Simulation summary

Task: estimate the r²SCAN shifted to the HSE06 gap result for barium fluorapatite (Ba5P3O12F).
Answer: n(0) 1.67, clamped-ion dielectric permittivity ε(∞) 2.77, refractive index at 589 nm 1.68, birefringence in the long-wavelength limit 0.002, optical anisotropy Δn (589 nm) 0.002 and Abbe no. 68
Experiment gives Ba5P3O12F (P63/m) a refractive index of 1.665 (at 589 nm, along c).

Task: estimate the DFT (r2SCAN) result for ScInO3 (Pnma).
Answer: average Bader volume of Sc 9.1 Å^3, average Bader volume of In 11.3 Å^3 and average Bader volume of O 13.1 Å^3

Task: estimate the r²SCAN shifted to the HSE06 gap result for tetragonal MgKCsF4 (I4mm).
Answer: photon energy at which the direct absorption coefficient reaches 1 μm⁻¹ 8.28 eV, calculated absorption onset relative to the band gap 0.32 eV, photon energy at which the direct absorption coefficient reaches 10 μm⁻¹ 9.09 eV, α at 589 nm (direct transitions only) 0.00 per μm and ideal solar cell efficiency for a 0.5 μm thick absorber with direct absorption only 0.0 %

Task: estimate the r²SCAN+rVV10 result for InI2Br (P-1).
Answer: minimum indium–bromine bond distance d_min 2.72 Å and minimum indium–iodine bond distance d_min 2.91 Å

Task: estimate the DFT (r2SCAN) result for Dy11Ni4In9 (Cmmm).
Answer: indium 5p occupation number per atom 2.3 and indium 5p band centre (filled states only, Fermi level at zero) -2.27 eV

Task: estimate the DFT (r2SCAN) result for monoclinic V2TlKO6 (C2/c).
Answer: vanadium 3d occupation number per atom 3.0, centroid of the occupied V 3d PDOS (E_VBM = 0) -3.44 eV, oxygen 2p occupation number per atom 4.8 and centroid of the occupied O 2p PDOS (E_VBM = 0) -2.48 eV

Task: estimate the DFT (r2SCAN) result for tetragonal AuBa4O (I4_1/a).
Answer: minimum barium–oxygen bond distance d_min 2.54 Å and minimum barium–gold bond distance d_min 3.43 Å

Task: estimate the DFT (r2SCAN) result for YMgInAl (Pmmm).
Answer: elastic tensor component C11 128 GPa, elastic tensor component C12 36.3 GPa, elastic tensor component C13 41.6 GPa, elastic tensor component C22 119 GPa, elastic tensor component C23 22.3 GPa and elastic tensor component C33 120 GPa

Q: What does r²SCAN+rVV10 give for BaPmAgTe3 (Cmcm)?
A: The electron density-of-states effective mass is 0.66 m_e, the effective conduction band density of states (300 K) is 1.3e+19 cm⁻³, the energy separation to the next conduction band is 0.22 eV, the m_h is 0.49 m_e, the density of states effective mass of holes is 0.58 m_e and the VB effective density of states at 300 K is 1.1e+19 cm⁻³.

Task: estimate the DFT (r2SCAN) result for monoclinic BiPtPd4 (C2/m).
Answer: elastic tensor component C11 221 GPa, elastic tensor component C12 139 GPa, elastic tensor component C13 132 GPa, elastic tensor component C22 223 GPa, elastic tensor component C23 134 GPa and elastic tensor component C33 239 GPa

Task: estimate the DFT (r2SCAN) result for cubic CaK2AtO6 (Fm-3m).
Answer: magnetic moment 0.1 μB/atom

Task: estimate the DFT (r2SCAN) result for orthorhombic Zn3La (Cmcm).
Answer: abs. cross section per particle volume (small sphere in water, 400–700 nm) 15 μm²/μm³ and abs. cross section per particle volume (small sphere in water, 700–1350 nm) 4.5 μm²/μm³

Q: What does DFT (r2SCAN) give for tetragonal RhNi2Mo (I-4m2)?
A: The ħω_p (intraband, unscreened) is 4.83 eV, the lowest unscreened intraband plasma energy over electric-field directions is 4.20 eV, the lowest-energy plasmon is 9.49 eV, the percentage of solar radiation absorbed by an opaque slab is 35 %, the T_vis of a 10 nm film is 8 % and the width of the photon-energy range with hyperbolic dispersion is 0.00 eV.

Task: estimate the GW (G0W0@r²SCAN) result for monoclinic BaNa2Si2O6 (P2_1).
Answer: calculated minimum vertical gap between the valence and conduction bands 7.50 eV, quasiparticle residue at the top of the valence band 0.80, quasiparticle residue at the bottom of the conduction band 0.87, calculated E_g (with SOC) 7.50 eV and calculated spin-orbit-corrected direct band-gap energy 7.50 eV

Q: What does r²SCAN+U give for orthorhombic NiEuB3O7 (Cmme)?
A: The μ_0M_s is 0.88 T and the spin polarisation at the Fermi level is 100 %.

Q: What does r²SCAN+rVV10 give for Li3Y3PuSe8 (R-3m)?
A: The magnetic moment is 0.0 μB/atom.